interstitial O near the a-HfO2/a-In2O3 interface, interface 2, depth 2.3 Å into a-In2O3, CN(In) = 1 and CN(O) = 1 for charge +2, CN(In) = 3 for charge -2 by HSE06 hybrid DFT (remark: one site in one model; the glass itself may hold the carrier; not converged with the cell's size; this method missed its lab check) → ε(+2/+1) − E_VBM, a-In2O3 1.05 eV, depth of the (+2/+1) defect level below the conduction band edge of amorphous In2O3 0.98 eV, ε(+2/+1) − E_VBM, a-HfO2 1.09 eV, depth of the (+2/+1) defect level below the conduction band edge of amorphous HfO2 4.46 eV, ε(+1/0) − E_VBM, a-In2O3 1.41 eV, depth of the (+1/0) defect level below the conduction band edge of amorphous In2O3 0.63 eV